First-principles data

Crystal	Space group	Case	Method	Heat of formation [eV atom⁻¹]
monoclinic SrSn3Se4	Pm	-	r2SCAN+rVV10	-0.93
monoclinic Co8(IO3)(SO4)7F	Cm	-	r2SCAN+U	-1.46
LaNb3O9	C2/m	-	PBEsol	-2.94
monoclinic Rb4AsBr3	P21	-	r2SCAN+rVV10	-1.59
orthorhombic Mn2CoGe	Imm2	-	r2SCAN	-0.14
Hf7N8	R-3m	-	r2SCAN+rVV10	-1.90
orthorhombic MnNiRh2Ga2	Immm	-	r2SCAN	-0.59
MgGa2Se4	P-3m1	-	r2SCAN+rVV10	-0.92
Zn3BeO4	P-43m	no spin	r2SCAN+rVV10	-1.95
cubic Zr13Nb3N16	Pm-3m	-	PBEsol	-1.78
hexagonal Pt2InSb	P-6m2	-	r2SCAN	-0.57
hexagonal Co3Ni2Ge3B	P63/mcm	spin-paired calculation	r2SCAN	-0.04